Computed values

PBE0-D3(BJ)//ωB97X-D3(BJ) gives the gas-phase EI fragmentation WF3Cl2 + e⁻ → [WF2Cl2]⁺ + F + 2e⁻ (remark: not checked against measurements) a thermochemical threshold energy at 0 K of 12.90 eV.
DFT-HSE06 predicts that interstitial O in amorphous In-Ga-Zn-O with an In:Ga:Zn atomic ratio of 2:3:1 (at a site where it rests at charge 0 as a peroxide ion, with O bonded to Ga at 1.93 Å, Ga at 1.96 Å, and O bonded to Ga at 2.00 Å, Ga at 2.07 Å, Fermi level at the conduction band minimum, against ½O2) (remark: a learned potential made the glass; not checked against measurements, and a related check on crystals missed; one site in one model; includes a lasting rearrangement of the glass) has a formation energy (charge -2) of -0.68 eV.
scalar-relativistic r2SCAN gives an isolated pair of neutral Na and Cs atoms (lowest electronic state found) a highest occupied orbital energy (3.25 Å apart) of -2.64 eV.
PBE0-D3(BJ) gives gaseous Al(SiMe3)3 a Al-Si distance (centre to ligand) of 2.473 Å, an intrinsic atomic orbital charge on the central Al of 0.16 e and a Bader charge on the central Al of 1.82 e.
ωB97M-V/SMD//B3LYP-D4 with no outer waters gives the reaction of [Zr(OH)2(H2O)6]²⁺ with C4H6O6 in water to give [Zr(C4H4O6)(H2O)6]²⁺ and 2 H2O (ligand, in any protonation state: L-tartrate) (remark: not checked against measurements, and ωB97M-V/SMD's mean absolute error on binding constants is 8.1 log units) a log10 of the equilibrium constant at 25 °C of 8.4 and a standard Gibbs energy of reaction at 25 °C of -47.7 kJ/mol.
rev-vdW-DF2//r2SCAN+rVV10 gives ZnCl2 on hydroxylated α-Al2O3(0001) with 15.3 bridging OH per nm² (coverage 0.73 per nm², intact) (remark: not checked against measurements) an adsorption energy (negative if bound) of -1.59 eV.
HISS gives missing O atom with 2 H atoms added, near the boundary of amorphous HfO2 on amorphous In3GaZn2O8 (0.0 Å into the amorphous HfO2 from interface 2) (remark: one site in one model; includes a wider rearrangement of the stack; a lower structure may be missing; not checked against measurements) a binding energy (positive if bound) relative to 2 free H atoms (charge +2 before and after) of 5.14 eV and a binding energy (positive if bound) relative to 2 free H atoms (Fermi level at the CBM of amorphous In3GaZn2O8) of 5.14 eV.
DFT-r2SCAN predicts that the Se_Si defect in Si (charge +2) (remark: such values missed their lab check; one k-point can split like atoms by about 0.3 eV; the frozen core may make Si's shifts 10 to 20% too large) has an initial-state Si 2p binding-energy shift from the perfect crystal (mean over 4 atoms 2.5 Å from the defect's centre) of 1.50 eV and an initial-state Si 2p binding-energy shift from the perfect crystal (mean over 12 atoms 3.9 Å from the defect's centre) of 0.63 eV.
DFT-r2SCAN predicts that N occupying the oxygen site in a-InGaZnO4 cooled from the melt at 3 K/ps (at an O site originally bonded to Ga at 1.85 Å, Zn at 1.97 Å, Zn at 2.14 Å, In at 2.21 Å) (remark: a learned potential made the glass; not checked against measurements, and a related check on crystals missed; a single hole may be bound too weakly; one site in one model) has a transition level below conduction band (0/-1) of 0.62 eV and a transition level above valence band (0/-1) of 0.81 eV.
PBEsol at r2SCAN's lattice gives Al on Si's site next to Al on Si's site in Si2N2O (Cmc21) (charge -1, C1 symmetry, atom: the defect's Al, with 1 O and 3 N as neighbours) a single-atom (Einstein) wavenumber (stiffest axis, with all other atoms held) of 565 cm-1.
harmonic transition-state theory on RPBE//rev-vdW-DF2 gives the reaction O2* → 2 O* on Ir(111) precovered with 9.7 O per nm² (1.03 nm² cell) (remark: the barrier may be too high, as the path starts above the reactants' lowest state; the layer rearranges into a higher form than its reference, and a lower one may exist; the search may have missed a lower arrangement of the layer) a log10 of the backward rate constant in s⁻¹ (300 °C, per site at unit coverages) of 2.5.
r2SCAN+rVV10 on r2SCAN geometries gives an extra Ru atom in OSG (SiCOH) in which one quarter of the bridges are CH2 (charge 0, mean over cells) (remark: not checked against measurements; the glass is a bond-switching model) a barrier to migrate 10 Å from its lowest site of 1.82 eV.